{"compound": "Ta6VC7", "space_group": "Immm, orthorhombic", "method": "LDA", "remark": "doubtful: it includes the strain energy of another functional's geometry", "formation energy [eV atom⁻¹]": -0.69}
{"compound": "Ta3WS7Se", "space_group": "P3m1, trigonal", "method": "PBE+D3(BJ)", "formation energy [eV atom⁻¹]": -1.07}